Computed values

Within OFR2, CoPd7Pt (Imm2) is found to have a calculated band gap of 0.0 eV.

A sheet of triclinic Si2Te2I (P-1) (2-layer) was studied in SCAN, where its electron affinity equals 3.4 eV.

Within DFT-PBEsol, triclinic GaBAl6N4As4 (P1) is found to have an energy of formation of -0.6 eV per atom.

orthorhombic ZnCo2Sc2 (100) (Immm) (7.9 Å slab) was studied in MGGAC, where its density of states within about 0.2 eV of the Fermi level equals 0.765 states/eV per atom.

Within DFT-r2SCAN, tetragonal Ni3B (100) (I-4) (8.3 Å slab) is found to have a work function of 4.8 eV.

Ta3NbCo12 (Im-3m) was studied in DFT-PBEsol, where its energy of formation equals -0.3 eV per atom.

Within HISS+SOC, rhombohedral ZnCaSbH (11-20) (R-3m) (6.5 Å slab) is found to have an electron affinity of 3.3 eV.

Copper at the germanium position (Cu(Ge)) in chalcopyrite CdGeAs2 (substitution level 1/8) was studied in MS1 (remark: doubtful: it includes the strain energy of another functional's geometry), where its substitution energy equals 1.5 eV.

A neutral aluminum-on-silver antisite defect (Al(Ag)) (next to 6 Ag, 1 Al and 7 Mg) in rhombohedral AlAg4Mg3 (R-3m) (32-atom simulation cell) was studied in DFT-HSE06, where its density of states within about 0.4 eV of the Fermi level equals 0.212 states/eV per atom.

Within DFT-r2SCAN, rhombohedral ZnPt2RhSc4 (10-10) (R-3m) (5.3 Å slab) is found to have a mean distance to the nearest neighbour of 2.644 Å, a distance between the film's outermost nuclei of 4.150 Å and a shortest distance between two atoms of 2.527 Å.

Within DFT-HSE06, the (110) surface of SnGe2 (Imma) (6.0 Å film, hydrogen-capped) is found to have an electron affinity of 2.8 eV.

Aluminum at the boron position (Al(B)) in tetragonal BSi2P (I-42d) (substitution level 1/10) was studied in DFT-HSE06, where its calculated widest gap near the Fermi level equals 0.901 eV and its calculated gap between filled and empty levels equals 0.901 eV.

Within SevenNet-l3i5+D3(BJ) (machine-learned potential), hexagonal AgCs3O (P63/mmc) is found to have an elastic constant C11 of 19.07 GPa, an elastic constant C12 of 8.87 GPa, an elastic constant C13 of 4.20 GPa, an elastic constant C33 of 20.70 GPa, an elastic constant C44 of -1.16 GPa and a highest zone-centre vibration of the computed cell of 247.2 cm⁻¹.

Lead at the indium position (Pb(In)) (site 1 of 2) in tetragonal In3CuAu12 (P4/mmm) (substitution level 1/6) was studied in DFT-HSE06, where its substitution energy equals 1.0 eV.

As substituting for Se (site 3 of 4) in InGa3Se4 (Imm2) (1 in 16) was studied in r2SCAN+D3(BJ), where its lattice constant a equals 3.835 Å, its lattice constant b equals 31.81 Å, its lattice constant c equals 6.663 Å, its mean distance from the doped site to its 3 nearest neighbours equals 2.454 Å and its change in volume per atom equals -1.080 %.

rhombohedral Zr2S3 (11-20) (R-3) (9.2 Å slab) was studied in r2SCAN+SOC, where its density of states within about 0.2 eV of the Fermi level equals 0.383 states/eV per atom.